Q: What does r2SCAN give for La3Pd6Ag2 intermetallic in Im-3m?
A: The mean atoms-in-molecules (AIM) charge on La is 1.36 e, the mean atoms-in-molecules (AIM) charge on Pd is -0.54 e and the mean atoms-in-molecules (AIM) charge on Ag is -0.34 e.

Task: estimate the r2SCAN result for MgCrIr4Ga2 in P4/mmm.
Answer: mean atoms-in-molecules (AIM) charge on Mg 1.63 e, mean atoms-in-molecules (AIM) charge on Cr 1.11 e, mean atoms-in-molecules (AIM) charge on Ir -1.08 e and mean atoms-in-molecules (AIM) charge on Ga 0.78 e

Q: What does r2SCAN give for cesium samarium molybdenum oxide (CsSmMo2O8) in P-3m1?
A: The mean atoms-in-molecules (AIM) charge on Cs is 0.91 e, the mean atoms-in-molecules (AIM) charge on Sm is 2.33 e, the mean atoms-in-molecules (AIM) charge on Mo is 2.73 e and the mean atoms-in-molecules (AIM) charge on O is -1.09 e.

Q: What does r²SCAN+rVV10 give for lead cadmium selenide (Pb3CdSe4) in R-3m?
A: The mean atoms-in-molecules (AIM) charge on Pb is 0.95 e, the mean atoms-in-molecules (AIM) charge on Cd is 0.88 e and the mean atoms-in-molecules (AIM) charge on Se is -0.93 e.

Q: What does r2SCAN give for Mg6Pd2Zn intermetallic in P-3m1?
A: The mean atoms-in-molecules (AIM) charge on Mg is 1.45 e, the mean atoms-in-molecules (AIM) charge on Pd is -3.58 e and the mean atoms-in-molecules (AIM) charge on Zn is -1.55 e.

Task: estimate the r²SCAN+rVV10 result for C10H12Br2O4 in P21/c.
Answer: mean atoms-in-molecules (AIM) charge on C 0.39 e, mean atoms-in-molecules (AIM) charge on H 0.10 e, mean atoms-in-molecules (AIM) charge on O -1.18 e and mean atoms-in-molecules (AIM) charge on Br -0.18 e

Task: estimate the r2SCAN result for MgZnHfO4 in Imma.
Answer: mean atoms-in-molecules (AIM) charge on Mg 1.75 e, mean atoms-in-molecules (AIM) charge on Zn 1.34 e, mean atoms-in-molecules (AIM) charge on Hf 2.66 e and mean atoms-in-molecules (AIM) charge on O -1.44 e

Q: What does r²SCAN+rVV10 give for thallium lanthanum scandium telluride (Tl3LaSc2Te6) in C2/m?
A: The mean atoms-in-molecules (AIM) charge on Tl is 0.49 e, the mean atoms-in-molecules (AIM) charge on La is 1.71 e, the mean atoms-in-molecules (AIM) charge on Sc is 1.70 e and the mean atoms-in-molecules (AIM) charge on Te is -1.09 e.

Task: estimate the r2SCAN result for V2Ga intermetallic in Pnma.
Answer: mean atoms-in-molecules (AIM) charge on V 0.49 e and mean atoms-in-molecules (AIM) charge on Ga -0.99 e

Q: What does r²SCAN+rVV10 give for C10H9ClN2O4 in P21?
A: The mean atoms-in-molecules (AIM) charge on C is 0.34 e, the mean atoms-in-molecules (AIM) charge on H is 0.14 e, the mean atoms-in-molecules (AIM) charge on O is -0.85 e, the mean atoms-in-molecules (AIM) charge on N is -0.48 e and the mean atoms-in-molecules (AIM) charge on Cl is -0.29 e.

Task: estimate the r²SCAN+U result for AgFe(SeO3)2 in Pna21.
Answer: mean atoms-in-molecules (AIM) charge on Ag 0.72 e, mean atoms-in-molecules (AIM) charge on Fe 1.99 e, mean atoms-in-molecules (AIM) charge on Se 2.07 e and mean atoms-in-molecules (AIM) charge on O -1.14 e

Task: estimate the r²SCAN+rVV10 result for ordered BaSe0.25S0.75 in Cmmm.
Answer: mean atoms-in-molecules (AIM) charge on Ba 1.46 e, mean atoms-in-molecules (AIM) charge on Se -1.43 e and mean atoms-in-molecules (AIM) charge on S -1.47 e

Task: estimate the r2SCAN result for yttrium copper gold germanide (Y2Cu3AuGe4) in P-4m2.
Answer: mean atoms-in-molecules (AIM) charge on Y 1.75 e, mean atoms-in-molecules (AIM) charge on Cu -0.29 e, mean atoms-in-molecules (AIM) charge on Au -0.93 e and mean atoms-in-molecules (AIM) charge on Ge -0.42 e

Task: estimate the r2SCAN result for lithium lead magnesium chloride (Li2PbMgCl6) in R3.
Answer: mean atoms-in-molecules (AIM) charge on Li 0.92 e, mean atoms-in-molecules (AIM) charge on Pb 1.35 e, mean atoms-in-molecules (AIM) charge on Mg 1.75 e and mean atoms-in-molecules (AIM) charge on Cl -0.82 e

Q: What does r²SCAN+rVV10 give for C24H32N6NiO12 in P-1?
A: The mean atoms-in-molecules (AIM) charge on N is -1.28 e, the mean atoms-in-molecules (AIM) charge on H is 0.20 e, the mean atoms-in-molecules (AIM) charge on Ni is 1.27 e, the mean atoms-in-molecules (AIM) charge on C is 0.63 e and the mean atoms-in-molecules (AIM) charge on O is -1.26 e.

Q: What does r²SCAN+rVV10 give for barium rhodium sulfide (Ba8Rh3S) in R-3m?
A: The mean atoms-in-molecules (AIM) charge on Ba is 0.87 e, the mean atoms-in-molecules (AIM) charge on Rh is -1.74 e and the mean atoms-in-molecules (AIM) charge on S is -1.47 e.

Task: estimate the r2SCAN result for Hf5Ti in P-62m.
Answer: mean atoms-in-molecules (AIM) charge on Hf -0.12 e and mean atoms-in-molecules (AIM) charge on Ti 0.63 e

Task: estimate the r2SCAN result for MnAu4Zn intermetallic in C2/m.
Answer: mean atoms-in-molecules (AIM) charge on Mn 1.05 e, mean atoms-in-molecules (AIM) charge on Au -0.43 e and mean atoms-in-molecules (AIM) charge on Zn 0.68 e

Task: estimate the r²SCAN+U result for sodium cobalt fluoride (NaCo2F6) in C2/m.
Answer: mean atoms-in-molecules (AIM) charge on Na 0.92 e, mean atoms-in-molecules (AIM) charge on Co 1.79 e and mean atoms-in-molecules (AIM) charge on F -0.75 e

Q: What does r²SCAN+U give for radium nickel osmium oxide (RaNiOsO6) in P312?
A: The mean atoms-in-molecules (AIM) charge on Ra is 1.76 e, the mean atoms-in-molecules (AIM) charge on Ni is 1.40 e, the mean atoms-in-molecules (AIM) charge on Os is 2.92 e and the mean atoms-in-molecules (AIM) charge on O is -1.01 e.

Task: estimate the r²SCAN+U result for barium cerium chloride (BaCeCl5) in C2/c.
Answer: mean atoms-in-molecules (AIM) charge on Ba 1.66 e, mean atoms-in-molecules (AIM) charge on Ce 2.12 e and mean atoms-in-molecules (AIM) charge on Cl -0.76 e

Q: What does r2SCAN give for CaBi2O5 in P21/c?
A: The mean atoms-in-molecules (AIM) charge on Ca is 1.63 e, the mean atoms-in-molecules (AIM) charge on Bi is 2.20 e and the mean atoms-in-molecules (AIM) charge on O is -1.21 e.

Task: estimate the r2SCAN result for lanthanum iron cobalt silicide (LaFeCoSi2) in I-4m2.
Answer: mean atoms-in-molecules (AIM) charge on La 1.51 e, mean atoms-in-molecules (AIM) charge on Fe -0.30 e, mean atoms-in-molecules (AIM) charge on Co -0.49 e and mean atoms-in-molecules (AIM) charge on Si -0.36 e

Q: What does r2SCAN give for lanthanum yttrium copper germanide (LaYCu2Ge2) in P-3m1?
A: The mean atoms-in-molecules (AIM) charge on La is 1.54 e, the mean atoms-in-molecules (AIM) charge on Y is 1.75 e, the mean atoms-in-molecules (AIM) charge on Cu is -0.45 e and the mean atoms-in-molecules (AIM) charge on Ge is -1.19 e.

Q: What does r2SCAN give for barium palladium indium germanide (Ba2Pd4InGe3) in P-4m2?
A: The mean atoms-in-molecules (AIM) charge on Ba is 1.27 e, the mean atoms-in-molecules (AIM) charge on Pd is -0.67 e, the mean atoms-in-molecules (AIM) charge on In is 0.38 e and the mean atoms-in-molecules (AIM) charge on Ge is -0.09 e.

Task: estimate the r2SCAN result for VRuRh intermetallic in P63/mmc.
Answer: mean atoms-in-molecules (AIM) charge on V 1.23 e, mean atoms-in-molecules (AIM) charge on Ru -0.41 e and mean atoms-in-molecules (AIM) charge on Rh -0.82 e

Task: estimate the r2SCAN result for In2GaSn3 intermetallic in Cmmm.
Answer: mean atoms-in-molecules (AIM) charge on In 0.14 e, mean atoms-in-molecules (AIM) charge on Ga -0.07 e and mean atoms-in-molecules (AIM) charge on Sn -0.07 e

Q: What does r2SCAN give for Mg2ZrPd3 intermetallic in P4/mmm?
A: The mean atoms-in-molecules (AIM) charge on Mg is 1.58 e, the mean atoms-in-molecules (AIM) charge on Zr is 1.43 e and the mean atoms-in-molecules (AIM) charge on Pd is -1.53 e.

Task: estimate the r2SCAN result for SrNiZn intermetallic in P-6m2.
Answer: mean atoms-in-molecules (AIM) charge on Sr 1.32 e, mean atoms-in-molecules (AIM) charge on Ni -0.85 e and mean atoms-in-molecules (AIM) charge on Zn -0.47 e

Task: estimate the r²SCAN+rVV10 result for tantalum nickel telluride (TaNi2Te3) in P21/m.
Answer: mean atoms-in-molecules (AIM) charge on Ni -0.17 e, mean atoms-in-molecules (AIM) charge on Ta 1.37 e and mean atoms-in-molecules (AIM) charge on Te -0.35 e

Q: What does r2SCAN give for Ba4Re6O19 in I23?
A: The mean atoms-in-molecules (AIM) charge on Ba is 1.63 e, the mean atoms-in-molecules (AIM) charge on Re is 2.49 e and the mean atoms-in-molecules (AIM) charge on O is -1.13 e.

Q: What does r²SCAN+rVV10 give for Na4BiSb3Te8 in R-3m?
A: The mean atoms-in-molecules (AIM) charge on Na is 0.84 e, the mean atoms-in-molecules (AIM) charge on Bi is 0.88 e, the mean atoms-in-molecules (AIM) charge on Sb is 0.73 e and the mean atoms-in-molecules (AIM) charge on Te is -0.80 e.